Calculated properties

At the PBE+D3(BJ) level, Cl1 N1 Zn2 [R3m] (remark: without LO-TO splitting) shows a highest-frequency Γ mode without LO–TO splitting of 584 cm^-1.
According to rigid-ion Morse (force field), O4 Si1 Zn2 [Pbam] (remark: without LO-TO splitting) has a highest-frequency Γ mode without LO–TO splitting of 902 cm^-1.
At the PET-MAD-S 1.6 (machine-learned potential) level, As4 Ga5 Sb1 [Cm] (remark: without LO-TO splitting) shows a highest-frequency Γ mode without LO–TO splitting of 258 cm^-1.
According to DFT-PBE, Ag1 Al1 S1 Se1 [Cc] (remark: without LO-TO splitting) has a highest-frequency Γ mode without LO–TO splitting of 411 cm^-1.
At the SevenNet-0 (machine-learned potential) level, CuZnSe2 [R3m] (remark: without LO-TO splitting) shows a highest-frequency Γ mode without LO–TO splitting of 191 cm^-1.
At the DFT-PBEsol level, Fe5 Ni4 Pt1 [P4/mmm] (remark: without LO-TO splitting) shows a highest-frequency Γ mode without LO–TO splitting of 295 cm^-1.
According to DFT-PBEsol, Ge1 Se1 Sn1 Te1 [R3m] (remark: without LO-TO splitting) has a highest-frequency Γ mode without LO–TO splitting of 165 cm^-1.
According to MACE-MPA-0 (machine-learned potential), VW2Si6 [Immm] (remark: without LO-TO splitting) has a highest-frequency Γ mode without LO–TO splitting of 391 cm^-1.
At the MACE-MPA-0 (machine-learned potential) level, As4 Nb1 Ta1 [Cm] (remark: without LO-TO splitting) shows a highest-frequency Γ mode without LO–TO splitting of 260 cm^-1.
According to Tersoff (force field), C1 Si9 [R3m] (remark: without LO-TO splitting) has a highest-frequency Γ mode without LO–TO splitting of 1117 cm^-1.
At the SevenNet-0 (machine-learned potential) level, Co2 Fe1 Mn1 [P4mm] (remark: without LO-TO splitting) shows a highest-frequency Γ mode without LO–TO splitting of 341 cm^-1.
At the MACE-MPA-0 (machine-learned potential) level, C1 Ta1 V1 [P3m1] (remark: without LO-TO splitting) shows a highest-frequency Γ mode without LO–TO splitting of 537 cm^-1.